First-principles data

## h-boron nitride, nickel incorporated on the boron sublattice, atoms exchanged with reservoirs of the pure elements
r2SCAN+rVV10 with HSE06 band edges results
remark: not converged with the cell's size; not checked against measurements
defect formation energy E^f for a mid-gap Fermi level: 6.83 eV
defect charge state q (EF at midgap): -1 e

## zinc blende cadmium monosulfide (F-43m), yttrium incorporated on the cadmium sublattice, atoms exchanged with reservoirs of the pure elements
rev-vdW-DF2 with HSE06 band edges results
remark: not checked against measurements
defect formation energy E^f for a mid-gap Fermi level: -3.24 eV
defect charge state q (EF at midgap): 1 e

## trigonal tellurium, silicon interstitial, atoms exchanged with reservoirs of the pure elements
r2SCAN+rVV10 with HSE06 band edges results
remark: an unsure finite-size correction; a lower state may be missing; not checked against measurements
defect formation energy E^f for a mid-gap Fermi level: 1.91 eV
defect charge state q (EF at midgap): 0.00 e

## zinc blende GeSi, rhenium incorporated on the silicon sublattice, atoms exchanged with reservoirs of the pure elements
HSE06 results
remark: a hybrid suits this metal reservoir poorly; not checked against measurements
defect formation energy E^f for a mid-gap Fermi level: 3.30 eV
defect charge state q (EF at midgap): -1 e
formation energy (charge +1, Fermi level at VBM): 3.37 eV
formation energy (charge 0, Fermi level at VBM): 3.43 eV
formation energy (charge -1, Fermi level at VBM): 3.84 eV

## α-quartz SiO2 (P3221), Se on O's site, with the pure elements as reservoirs
HSE06 results
remark: not checked against measurements
defect formation energy E^f for a mid-gap Fermi level: 5.04 eV
defect charge state q (EF at midgap): 0.00 e
formation energy (charge +2, Fermi level at VBM): 2.77 eV
formation energy (charge +1, Fermi level at VBM): 2.92 eV
formation energy (charge 0, Fermi level at VBM): 5.04 eV
formation energy (charge -2, Fermi level at VBM): 20.36 eV

## 3C-carborundum, manganese incorporated on the carbon sublattice, atoms exchanged with reservoirs of the pure elements
HSE06 results
remark: a hybrid suits this metal reservoir poorly; not checked against measurements
defect formation energy E^f for a mid-gap Fermi level: 4.89 eV
defect charge state q (EF at midgap): 2 e
formation energy (charge +2, Fermi level at VBM): 2.66 eV
formation energy (charge +1, Fermi level at VBM): 4.22 eV
formation energy (charge 0, Fermi level at VBM): 6.32 eV

## 1T-HfS2 (P-3m1), interstitial Cl, with the pure elements as reservoirs
rev-vdW-DF2 with HSE06 band edges results
remark: a lower state may be missing; the guest may have taken a host atom's site; not converged with the cell's size; not checked against measurements
defect formation energy E^f for a mid-gap Fermi level: 0.45 eV
defect charge state q (EF at midgap): 1 e

## tetragonal hafnium(IV) oxide, nitrogen incorporated on the oxygen sublattice, atoms exchanged with reservoirs of the pure elements
r2SCAN with HSE06 band edges results
remark: not checked against measurements
defect formation energy E^f for a mid-gap Fermi level: 4.19 eV
defect charge state q (EF at midgap): -1 e

## 2H-tungsten(IV) selenide, phosphorus incorporated on the tungsten sublattice, atoms exchanged with reservoirs of the pure elements
HSE06 results
remark: a hybrid suits this metal reservoir poorly; not checked against measurements
defect formation energy E^f for a mid-gap Fermi level: 4.27 eV
defect charge state q (EF at midgap): -1 e
formation energy (charge 0, Fermi level at VBM): 4.52 eV
formation energy (charge -1, Fermi level at VBM): 5.03 eV

## B-ditantalum pentoxide (C2/c), gallium incorporated on the tantalum sublattice, atoms exchanged with reservoirs of the pure elements
r2SCAN with HSE06 band edges results
remark: not checked against measurements
defect formation energy E^f for a mid-gap Fermi level: 5.82 eV
defect charge state q (EF at midgap): -2 e

## rhombohedral barium metatitanate, arsenic incorporated on the oxygen sublattice, atoms exchanged with reservoirs of the pure elements
rev-vdW-DF2 with HSE06 band edges results
remark: not checked against measurements
defect formation energy E^f for a mid-gap Fermi level: 6.81 eV
defect charge state q (EF at midgap): 3 e

## cubic dysprosium sesquioxide, antimony incorporated on the dysprosium sublattice, Wyckoff 8a site with 6 O neighbours, mean distance 2.28 Å, chemical potentials set to the elemental phases
rev-vdW-DF2 with HSE06 band edges results
remark: the guest's 4f shell is frozen; not checked against measurements
defect formation energy E^f for a mid-gap Fermi level: 5.92 eV
defect charge state q (EF at midgap): 2 e

## β-Ga2O3 (C2/m), Ta on Ga's site, on the 4i site with 6 O neighbours at a mean 2.00 Å, with the pure elements as reservoirs
rev-vdW-DF2 with HSE06 band edges results
remark: a lower state may be missing; not checked against measurements
defect formation energy E^f for a mid-gap Fermi level: -3.58 eV
defect charge state q (EF at midgap): 2 e

## hafnium zirconate (HfZrO4) (P21), yttrium incorporated on the zirconium sublattice, atomically ordered alloy, each species in equilibrium with its pure elemental phase
r2SCAN with HSE06 band edges results
remark: not checked against measurements
defect formation energy E^f for a mid-gap Fermi level: 0.49 eV
defect charge state q (EF at midgap): -1 e

## diamond (carbon), substitutional selenium atom, atoms exchanged with reservoirs of the pure elements
rev-vdW-DF2 with HSE06 band edges results
remark: not converged with the cell's size; not checked against measurements
defect formation energy E^f for a mid-gap Fermi level: 13.44 eV
defect charge state q (EF at midgap): 1 e

## alpha-aluminum(III) oxide, lithium incorporated on the aluminum sublattice, atoms exchanged with reservoirs of the pure elements
rev-vdW-DF2 with HSE06 band edges results
remark: not checked against measurements
defect formation energy E^f for a mid-gap Fermi level: 2.73 eV
defect charge state q (EF at midgap): -2 e

## orthorhombic lead(II) zirconate, gadolinium incorporated on the zirconium sublattice, atoms exchanged with reservoirs of the pure elements
HSE06 results
remark: a hybrid suits this metal reservoir poorly; the guest's 4f shell is frozen; not checked against measurements
defect formation energy E^f for a mid-gap Fermi level: 1.39 eV
defect charge state q (EF at midgap): -1 e
formation energy (charge -1, Fermi level at VBM): 3.34 eV

## monoclinic zirconium(IV) oxide (P21/c), copper incorporated on the zirconium sublattice, atoms exchanged with reservoirs of the pure elements
rev-vdW-DF2 with HSE06 band edges results
remark: not checked against measurements
defect formation energy E^f for a mid-gap Fermi level: 9.43 eV
defect charge state q (EF at midgap): -2 e

## cubic gallium monoarsenide, chromium incorporated on the gallium sublattice, atoms exchanged with reservoirs of the pure elements
r2SCAN with HSE06 band edges results
remark: not checked against measurements
defect formation energy E^f for a mid-gap Fermi level: 1.53 eV
defect charge state q (EF at midgap): 0.00 e

## zinc-blende AlAs (F-43m), Ir on Al's site, with the pure elements as reservoirs
r2SCAN with HSE06 band edges results
remark: not checked against measurements
defect formation energy E^f for a mid-gap Fermi level: 2.91 eV
defect charge state q (EF at midgap): 0.00 e

## GeSi3 (P-4m2), tellurium incorporated on the germanium sublattice, atomically ordered alloy, each species in equilibrium with its pure elemental phase
HSE06 results
remark: not checked against measurements
defect formation energy E^f for a mid-gap Fermi level: 1.73 eV
defect charge state q (EF at midgap): 2 e
formation energy (charge +2, Fermi level at VBM): 0.81 eV
formation energy (charge +1, Fermi level at VBM): 1.37 eV

## FeSi-type ruthenium monosilicide, zinc interstitial, atoms exchanged with reservoirs of the pure elements
r2SCAN with HSE06 band edges results
remark: an unsure finite-size correction; a lower state may be missing; not checked against measurements
defect formation energy E^f for a mid-gap Fermi level: 4.41 eV
defect charge state q (EF at midgap): 2 e

## ScAl7N8 (Cm), lanthanum incorporated on the aluminum sublattice, ordered-alloy cell, site 2a, N coordination number 4, mean distance to these N atoms 1.91 Å, with elemental reference states as the atomic chemical potentials
HSE06 results
remark: a hybrid suits this metal reservoir poorly; not checked against measurements
defect formation energy E^f for a mid-gap Fermi level: 2.42 eV
defect charge state q (EF at midgap): 0.00 e
formation energy (charge +1, Fermi level at VBM): 1.87 eV
formation energy (charge 0, Fermi level at VBM): 2.42 eV
formation energy (charge -1, Fermi level at VBM): 7.69 eV

## diamond cubic elemental silicon (Fd-3m), fluorine interstitial, atoms exchanged with reservoirs of the pure elements
HSE06 results
remark: a lower state may be missing; not checked against measurements
defect formation energy E^f for a mid-gap Fermi level: -1.67 eV
defect charge state q (EF at midgap): 1 e
formation energy (charge +1, Fermi level at VBM): -2.24 eV
formation energy (charge -1, Fermi level at VBM): -0.69 eV